HSE06 gives a fluorine–titanium defect pair (FC–TiSi) in 4H-carborundum in P63mc (4H polytype, charge 0, spin 1/2, on the hexagonal site of Si and the quasi-cubic site of C, about Cs symmetry, nucleus: Si with 4 C at 1.88 to 1.90 Å, 5.21 Å from the atom with the most spin, mean of 2 alike) (remark: the isotropic part lacks core polarization) a ²⁹Si HFC Axx (principal value of smallest magnitude) of -15.8 MHz, a ²⁹Si hyperfine parameter A2 (principal values ordered by magnitude) of -16.3 MHz and a ²⁹Si principal hyperfine coupling constant of largest magnitude of -20.2 MHz.